Calculated properties

Q: What does r2SCAN+rVV10 give for the reaction Si-C + H2S → Si-SH + H-C of one molecule with one Si-C bond in a-SiOC (9 at.% C, H-free, Si42C10O64 supercell) (at one 1.94 Å bond picked for a low transition state, with the attacked Si bonded to 3 O and 1 C, and the leaving C to 4 Si at angles of 106°, 110° and 114° to the bond) (remark: this method missed its lab check on reaction energies; the glass is a bond-switching model)?
A: The free energy change of the reaction at 25 °C with every gaseous species at 1 bar is 0.37 eV, the free energy change of the reaction at 400 °C with every gaseous species at 1 bar is 1.02 eV and the free energy change of the reaction at 900 °C with every gaseous species at 1 bar is 1.85 eV.

Q: What does DD-RSH-CAM give for the point defect Ca_Sc in monoclinic ordered Sc0.125Al0.875N in Cm (an ordered alloy)?
A: The distance between Ca and its nearest neighbor N in the +2 charge state is 2.20 Å, the displacement of Ca from the lattice site in charge state +2 is 0.11 Å, the distance between Ca and its nearest neighbor N in the +1 charge state is 2.15 Å, the displacement of Ca from the lattice site in charge state +1 is 0.12 Å, the distance between Ca and its nearest neighbor N in the 0 charge state is 2.16 Å and the displacement of Ca from the lattice site in charge state 0 is 0.11 Å.

Task: estimate the LDA result for an uncharged 180° domain wall in an SnS-type monolayer of Sn2STe (Sn and S above, Sn and Te below) (started on a row with an upper metal, two walls per 10 cells) (remark: not checked against measurements; the wall may be at a saddle, and functionals differ widely).
Answer: σ_DW (negative if stripe domains are more stable) 30.54 meV/Å, maximum-slope wall width between rows 7.5 Å and polar displacement ratio u_max/u_0 (peak between walls over uniform layer) 1.03

Task: estimate the LAK on r2SCAN geometries result for a Ga atom (bonded to 4 O; 3.43 Å from the defect) at an O vacancy (charge 0; the missing O was bonded to 3 Ga; nearest metals Ga at 1.4 Å, Ga at 1.5 Å, Ga at 2.8 Å, Ga at 3.4 Å and Ga at 3.6 Å) in non-crystalline Ga-Zn oxide of metal composition Ga:Zn = 2:1 (remark: such values missed their lab check; a learned potential made the glass; includes a lasting rearrangement of the glass).
Answer: NQCC C_Q for Ga-71 -20.4 MHz

Task: estimate the binary-encounter-Bethe (BEB) theory on G0W0 levels//ωB97X-D3(BJ) result for gaseous MgCpPh (name: (cyclopentadienyl)(phenyl)magnesium) (remark: not checked against measurements).
Answer: ionization rate constant K_iz for Maxwellian electrons at T_e = 2 eV 1.4e-15 m³/s, ionization rate constant K_iz for Maxwellian electrons at T_e = 3 eV 9.2e-15 m³/s, ionization rate constant K_iz for Maxwellian electrons at T_e = 5 eV 5e-14 m³/s and ionization rate constant K_iz for Maxwellian electrons at T_e = 10 eV 2.3e-13 m³/s

Task: estimate the HSE06 result for a dangling bond on an As atom bonded to two Ga and one As, near the interface of Al2O3 deposited on the As-terminated GaAs(001) surface (1.6 Å into the GaAs from interface 2, the lower As-terminated (001) face of GaAs against Al2O3, total charge 0, reaction: As-H + H′2 → As-H′ + HH′) (remark: one path at one site in one model; an end point may not be fully relaxed; more than one step, with one saddle converged; the path dips below its end; not checked against measurements).
Answer: reverse barrier 0.83 eV

Q: What does PBEsol ΔSCF on HSE06 geometries give for an O atom (bonded to 1 Si at 1.58 Å and 1 Hf at 2.07 Å with an angle of 97°; 4.7 Å from the defect's centre; 0.5 Å into the amorphous SiO2 from the interface) at an O vacancy (charge -2; 3.0 Å into the orthorhombic Hf0.5Zr0.5O2 from the interface) in a stack of orthorhombic Hf0.5Zr0.5O2(100)/amorphous SiO2 stack (remark: atoms' shifts narrowly missed their lab check; one small model of the interface; the alloy is an ordered stand-in; includes this model's interface dipole)?
A: The O 1s core-level shift from the average line within undefected orthorhombic-phase Hf0.5Zr0.5O2 is -0.45 eV, the initial-state (ground-state) contribution to the O 1s CLS vs. the mean line in pristine orthorhombic Hf0.5Zr0.5O2 is -1.23 eV and the core-hole screening contribution to the O 1s BE shift, referenced to the average over interior sites of defect-free o-Hf0.5Zr0.5O2 is 0.78 eV.

Task: estimate the HSE06 (partly with r2SCAN force constants) + T-matrix and Boltzmann transport result for the point defect Zr_In in rhombohedral indium gallium zinc oxide (ZnInGaO4) in R3m (ordered model, charge +1, no free-carrier scattering, 1e20 defects/cm³) (remark: the same calculation in r2SCAN missed its lab check on dopants that give free carriers; the defect's scattering is probably a little low; the change in the bonds probably reaches beyond the atoms calculated; the real, disordered material conducts heat much less well).
Answer: mean phonon relaxation rate due to defect scattering at 0.5 THz 0.0092 ns⁻¹, mean phonon relaxation rate due to defect scattering at 1 THz 0.17 ns⁻¹ and mean phonon relaxation rate due to defect scattering at 2 THz 4.7 ns⁻¹

Task: estimate the LAK ΔSCF on r2SCAN geometries result for the O atom (of those within 4 Å) whose 1s level changes most at an O vacancy (charge +2) in amorphous phase of In-Ga-Zn-O with 3:2:1 cation stoichiometry (remark: not checked against measurements; a learned potential made the glass; some sites aren't minima in HSE06; some sites include a lasting rearrangement of the glass).
Answer: O 1s binding energy shift scatter (1σ, 36 sites) 0.53 eV

Q: What does r2SCAN+rVV10 give for cluster of 3 Bi atoms on freestanding single-layer MoS2 with one S vacancy per 16 top-layer S sites (unreacted with the surface) (remark: this method missed its lab check; the flat form isn't level)?
A: The flat-lying to heaped or upright conversion energy is -0.28 eV.

Task: estimate the ωB97M-V/SMD//B3LYP-D4 result for the third transition state in the aqueous cleavage of the Si-N bond of Si(OSiH3)2(NH2)-NHSiH3 (a cluster model of silicon oxynitride) by H3PO4 with H3O⁺ (3 further explicit waters, etchant at 1 mol/L, its parts already together, associative path; at this point: Si-N breaks).
Answer: Wiberg bond order between the central Si and the leaving N 0.14, intrinsic atomic orbital partial charge on the central silicon atom 1.91 e and IAO atomic charge on the departing N atom -0.98 e

Task: estimate the r²SCAN result for the S_N-F_i associate in wurtzite gallium(III) nitride (charge 0, Cs symmetry, local vibrational mode: the 7th highest of 7, mostly of atoms other than the defect's F, in a phonon gap) (remark: its lab check passed, but had no case like this).
Answer: harmonic vibrational frequency 373 cm⁻¹ and harmonic frequency with ³⁴S substituted for ³²S at a site 2.35 Å from the defect's F 366 cm⁻¹

Q: What does ωB97M(2) with measured sublimation enthalpies and rev-vdW-DF2's formation energy of the solid give for the reaction Ti(CH3)Cl3(g) + 7/2 SiH3CH3(g) → TiSi2(s) + 3/2 SiCl2(g) + 3 H2(g) + 9/2 CH4(g) (remark: the same calculation in ωB97M-V missed its lab check)?
A: The ΔH_rxn(298 K) is -0.39 eV.

Task: estimate the r²SCAN result for the C_As-Te_As associate in B3 aluminum arsenide (charge 0, Cs symmetry, local vibrational mode: the 11th highest of 13 found about its light atoms, mostly of atoms other than the defect's C, in a phonon gap) (remark: further local modes may be missing).
Answer: modal KE fraction (Al neighbour, 2.00 Å from defect C) 0.03

Q: What does transition-state theory on r2SCAN+rVV10 give for the etch step (*Si)CH3 + H(g) → *Si• + CH4(g) (H• breaking the last C-Si back bond, from the C side; once the site has reacted with 2 H2) on SiC (4H polytype, (000-1) surface, each top C singly H-terminated) (0.98 nm² cell) (remark: this method missed its lab check on barriers; a lower path may exist; on the hexagonally stacked one of this polytype's two terraces; semilocal DFT tends to lower or remove radicals' barriers)?
A: The log10(r/s⁻¹) for barrier crossing per vacant site from the gas at 1 Torr and 25 °C is 2.1, the log10(r/s⁻¹) for barrier crossing per vacant site from the gas at 1 Torr and 250 °C is 3.5 and the log10(r/s⁻¹) for barrier crossing per vacant site from the gas at 1 Torr and 600 °C is 4.3.

Task: estimate the harmonic transition-state theory on optB88-vdW//rev-vdW-DF2 result for the reaction Rh(EtCp)(cod)* → Rh(cyclo[C(CHCH3)CHCHCHCH])(cod)* + H* on Rh(211) precovered with 7.9 NH per nm² (1.78 nm² cell, cod: 1,5-cyclooctadiene) (remark: the same calculation in rev-vdW-DF2 missed its lab check on clean surfaces' barriers; any barrier to entering the layer is left out; may be too fast, as any rise to the separated fragments isn't counted).
Answer: log10 of the reactive sticking probability at 300 °C, assuming no blocking by the layer -2.2

Task: estimate the LAK on r2SCAN geometries result for an O atom (bonded to 1 In and 3 Ga; 2.88 Å from the defect) at an O vacancy (charge 0; the missing O was bonded to 2 In and 1 Ga; nearest metals In at 1.6 Å, Ga at 1.8 Å, In at 2.7 Å, Ga at 3.0 Å and Ga at 3.3 Å) in non-crystalline In-Ga oxide of metal composition In:Ga = 1:2 (remark: such values missed their lab check; a learned potential made the glass).
Answer: C_Q(¹⁷O) 2.19 MHz

Task: estimate the r2SCAN+rVV10//rev-vdW-DF2 result for the reaction AlH(MeCp)* → AlH* + (MeCp)* on Al-terminated D023-ZrAl3(110) (remark: the same calculation in rev-vdW-DF2 missed its lab check).
Answer: activation energy (E_a) relative to the adsorbed reactant state 0.60 eV

Q: What does r2SCAN with semicore states give for an O atom (bonded to 4 In at 2.14 to 2.21 Å) in non-crystalline In-Zn oxide of metal composition In:Zn = 5:1 (defect-free, quenched sample 6) (remark: such values missed their lab check; a learned potential made the glass)?
A: The C_Q(¹⁷O) is 2.28 MHz.

Task: estimate the RPBE result for H diffusion along the coincidence interface of Ru(0001) with bcc Ta(110) (matched at 6:5 surface cells, rotated by 19.5°, Ta strained by 0.2% and -1.8%) (remark: the same calculation in r2SCAN missed its lab check; an idealized interface; the defect probably lies lower away from the interface; a lower state lies just beyond the searched zone).
Answer: ΔE(H_i) relative to the most stable H state there 0.00 eV

Task: estimate the HISS result for a regular Si atom (as a self-trapping site) near the interface of HfO2/SiO2 on Si(001) (model 2) (2.3 Å into the amorphous SiO2 from interface 3, the second interface of SiO2 with HfO2, at a site bonded to 4 O, Fermi level at the VBM of Si) (remark: one site in one model; not checked against measurements).
Answer: E_form in charge state q = 0, referenced to the as-built neutral configuration 0.00 eV

Task: estimate the HSE06 result for the Be_Al-Ge_Al associate in wurtzite aluminum nitride (charge -1, spin 1/2, about Cs symmetry, nucleus: Al with 4 N at 1.89 to 1.91 Å, 2.94 Å from the atom with the most spin, mean of 2 alike, the lower in isotropic coupling's size of 2 such) (remark: this charge is never the stable one; the isotropic part lacks core polarization).
Answer: smallest-magnitude principal component of A(²⁷Al) -7.69 MHz, ²⁷Al principal hyperfine constant A_ii (middle in magnitude) -8.46 MHz and aluminum-27 A-tensor principal value with the largest magnitude -8.82 MHz

Task: estimate the PBE0-D3(BJ)//ωB97X-D3(BJ) result for the gas-phase dissociative electron attachment e⁻ + MnCp(CO)2(CNMe) → Mn(CO)2(CNMe)⁻ + Cp (CNMe: methyl isocyanide) (remark: not checked against measurements; the double hybrid and the other functionals disagree).
Answer: thermochemical reaction threshold ΔE(0 K) 3.07 eV

Task: estimate the PBE0-D3(BJ) on r2SCAN+rVV10 geometries result for the reaction Si-Si + CH3OH → Si-OCH3 + H-Si of one molecule with one Si-Si bond in hydrogenated amorphous silicon, with 10% H (modelled as H12Si108) (at one 2.29 Å bond picked as typical, with the attacked Si bonded to 2 H and 2 Si, and the leaving Si to 4 Si at angles of 101°, 103° and 132° to the bond) (remark: a learned potential made the glass; the highest of 2 saddles; the attacked bond doesn't fully break; a higher saddle may lie on the way).
Answer: calculated zone-center band gap of the transition-state supercell 2.01 eV